Calculated properties

When TiMoCoAl [F-43m] is calculated with HSE06 (remark: doubtful), the shear modulus (Hill average) is 35.06 GPa, the Young's modulus (Hill average) is 98.41 GPa, the elastic constant C11 is 204.7 GPa, the elastic constant C12 is 152.7 GPa, the elastic constant C44 is 42.84 GPa and the Poisson's ratio (Hill average) is 0.404.

When orthorhombic Pb₃SrTe₄ [Cmmm] is calculated with r2SCAN, the lattice constant a is 9.322 Å, the lattice constant b is 13.18 Å and the lattice constant c is 4.653 Å.

When rhombohedral Ti₂ZrHfN₄ [R3̄m] is calculated with optB88-vdW, the density of states within about 0.4 eV of the Fermi level is 0.390 states/eV per atom.

When a sheet of rhombohedral TaS₂H [R3m] (thickness of 4 layers) is calculated with LDA (remark: doubtful), the ionization potential is 6.40 eV.

When the (112̄0) rhombohedral Al₃Pd₄Ti surface [R3̄m] (6.5 Å thin film) is calculated with r2SCAN+SOC (remark: doubtful: it includes the strain energy of another functional's geometry), the surface energy is 1.41 J/m².

When monoclinic Hf₂SeS₃ [Pm] is calculated with rVV10, the mean electron mass is 0.50 electron masses.

When Ge substituting for C (site 1 of 2) in Si6C [R3m] (1 in 8) is calculated with r2SCAN, the lattice constant a is 3.674 Å, the lattice constant c is 63.47 Å, the mean distance from the doped site to its 4 nearest neighbours is 2.419 Å and the change in volume per atom is 2.113 %.

We ran r2SCAN on the point defect Zn_Ga (site 4 of 4) in monoclinic Al₃Ga₄ScN₈ [Cm] (site fraction 1/8) and found that its lattice constant a is 11.69 Å, its lattice constant b is 3.184 Å, its lattice constant c is 11.10 Å, its mean distance from the doped site to its 4 nearest neighbours is 1.996 Å and its change in volume per atom is 0.334 %.

When the (101) tetragonal Ag₂Ca₃ surface [P4/mbm] (11.4 Å thin film) is calculated with HSE06, the work function is 2.96 eV.

We ran HSE06 on the point defect Sᵢ⁰ in monoclinic Zn₃HgS₄ [Pm] (32-atom supercell) and found that its largest shift of a host atom is 1.153 Å.

We ran HSE06 on the point defect S_Se⁰ (site 3 of 3) in monoclinic Zn₅CdS₃Se₃ [Cm] (36-atom supercell) and found that its mean outward shift of the defect site's first shell of neighbours is -0.085 Å and its largest shift of a host atom is 0.087 Å.

We ran r2SCAN on the point defect Au_Rh in orthorhombic NiPdRhZr [Pmmm] (site fraction 1/8) (remark: doubtful) and found that its net spin moment of the cell is 2.376 μB.

When Y4InSeS2 [I-4m2] is calculated with PET-MAD-S 1.6 (machine-learned potential), the shear modulus (Hill average) is 32.72 GPa, the Young's modulus (Hill average) is 84.94 GPa, the highest zone-centre vibration of the computed cell is 249.9 cm⁻¹, the energy of mixing from Y4InSe3 and Y4InS3 in the I4/mmm structure is 3.824 meV/atom, the Poisson's ratio (Hill average) is 0.298 and the longitudinal speed of sound in a polycrystal is 4.674 km/s.

When the point defect Br_Te in hexagonal VZr₆Te₂ [P6̄2m] (with 16.7% bromine) is calculated with r2SCAN, the density of states within about 0.4 eV of the Fermi level is 0.852 states/eV per atom.

When monoclinic Ni₃Co₃La₃As₅P [P2] (far configuration) is calculated with r2SCAN+rVV10 (remark: doubtful: the reference from which the result counts may be unsound), the interaction energy of the pair (negative for attraction) is 0.158 eV.

When the point defect Hf_Ti in orthorhombic AlAuMoTi [Pmmm] (site fraction 1/8) is calculated with SCAN+rVV10, the density of states within about 0.4 eV of the Fermi level is 0.622 states/eV per atom.